Mg2ZnSe2S (Cc) | HSE06 hybrid DFT | calculated least direct gap: 3.45 eV
zinc silicate-I | r2SCAN meta-GGA | shear modulus: 36 GPa | Young's modulus: 99 GPa
Ag16Sn7WTe16Se8 (No. 6) | r2SCAN+rVV10 | shear modulus: 10 GPa | Young's modulus: 28 GPa
Ag2MgSiSe3S(010) (No. 7) | r2SCAN meta-GGA | surface energy: 0.28 J/m²